Compound & Space group & System & Method & Remark & Residual electrical resistivity [μΩ-cm] & Residual electrical resistivity normalized by defect concentration [μΩ cm per % of sites] \\
\hline
NiSi & Pnma, #62 & randomly distributed substitutional Rh on Ni sites, 3.1 per 100 lattice sites, or 6% of the Ni sites, atoms at rest, averaged over directions & LDA + Kubo-Greenwood on PBEsol geometries & the extrapolation to zero broadening is over 20% unsure & 10.4 & 3.3 \\
Cu & Fm-3m & randomly placed Nb atoms on Cu sites, 12.0 per 100 lattice sites, atoms at rest, averaged over directions & r²SCAN + Kubo-Greenwood on PBEsol geometries & - & 125 & 10 \\
AlRh & Pm$\bar{3}$m, #221 & randomly distributed substitutional F on Rh sites, 6.1 per 100 lattice sites, or 12% of the Rh sites, atoms at rest, averaged over directions & LDA + Kubo-Greenwood on PBEsol geometries & many defects may have changed form on relaxing & 118 & 19 \\